Calculated properties

When MoCl5 adsorbed on a full inhibitor layer of HCOOH (bound by HCOOH → CHO2* + ½ H2; 7.2 per nm²), less one molecule per cell, on bare Mo(110) (1.54 nm² cell) is calculated with r2SCAN+rVV10 (remark: not checked against measurements), the molecular adsorption energy (negative if bound) is -2.79 eV.

When MoCl5 adsorbed on a full inhibitor layer of butylphosphonic acid (bound by BuPO3H2 + OH* → PC4H10O3* + H2O; 1.4 per nm²) on amorphous WO3 with 4.1 OH per nm² (a model of tungsten's native oxide) (1.46 nm² cell) is calculated with HSE06-D3(BJ)//r2SCAN+rVV10 (remark: not checked against measurements; one patch of a glass that a learned potential made), the molecular adsorption energy (negative if bound) is -1.24 eV.

We ran r2SCAN+rVV10 on (dimethylamino)trimethylsilane adsorbed on Si0.5Ge0.5(100), with OH on each dimer's Si and H on its Ge, on alternate sides of the row (1.22 nm² cell) (remark: not checked against measurements; one random arrangement of the alloy) and found that its molecular adsorption energy (negative if bound) is -0.86 eV.

When MoOCl4 adsorbed on a full inhibitor layer of aniline (bound by aniline → C6H6N* + ½ H2; 4.5 per nm²) on pristine TiN(100) (1.78 nm² cell) is calculated with optB88-vdW//r2SCAN+rVV10 (remark: not checked against measurements; its electronic state is in doubt; the adsorbed precursor is ionized, so this holds only at about one per cell), the molecular adsorption energy (negative if bound) is -1.37 eV.

When Mo(CO)6 adsorbed on amorphous Ta2O5 with 4.7 OH per nm² (1.27 nm² cell) is calculated with HSE06-D3(BJ)//r2SCAN+rVV10 (remark: not checked against measurements; one patch of a glass that a learned potential made; the slab has a lower form), the molecular adsorption energy (negative if bound) is -1.00 eV.

We ran ωB97M-V//r2SCAN+rVV10 on H2 adsorbed on a full inhibitor layer of butylphosphonic acid (bound by BuPO3H2 + OH* → PC4H10O3* + H2O; 3.4 per nm²) on amorphous TiO2 with 4.1 OH per nm² (1.46 nm² cell) (remark: r2SCAN+rVV10 missed its lab check on layers' densities and losses; one patch of a glass that a learned potential made) and found that its molecular adsorption energy (negative if bound) is -0.11 eV.

When bis(2,4-dimethylpentadienyl)ruthenium adsorbed on a full inhibitor layer of bis(dimethylamino)dimethylsilane (bound by SiMe2(NMe2)2 → SiC6H17N2* + ½ H2; 1.9 per nm²), less one molecule per cell, on Ru (0001), bare (1.57 nm² cell) is calculated with r2SCAN+rVV10 (remark: not checked against measurements), the molecular adsorption energy (negative if bound) is -0.83 eV.

When methoxo(methyl)bis(methylcyclopentadienyl)hafnium adsorbed on OH-terminated a-MoO3 (4.1 OH/nm²) as a model for molybdenum native oxide (1.46 nm² cell) is calculated with rev-vdW-DF2//r2SCAN+rVV10 (remark: not checked against measurements; a lower, reacted state exists; an electron probably moves on adsorption; one patch of a glass that a learned potential made), the molecular adsorption energy (negative if bound) is -0.96 eV.